DFT results

We ran HSE06 on NaKSO₄ in #9 and found that its theoretical Eg^dir is 6.80 eV and its ρ_calc is 2.33 g/cm^3.